Calculated properties

1. free-standing (111) slab of polar orthorhombic (Pca21) HfO2 with 5 cation layers, polar axis c, positive face has 1 O swapped out for N and negative face gains an equal number of H⁺ per 45 Å² cell: r2SCAN+rVV10 (remark: not checked against measurements) mean cation Bader charge in cation layer 1 (counted from the polarization's positive face) 2.62 e, mean cation Bader charge in cation layer 2 (counted from the polarization's positive face) 2.64 e, mean cation Bader charge in cation layer 3 (counted from the polarization's positive face) 2.66 e, mean cation Bader charge in cation layer 4 (counted from the polarization's positive face) 2.67 e, mean cation Bader charge in cation layer 5 (counted from the polarization's positive face) 2.64 e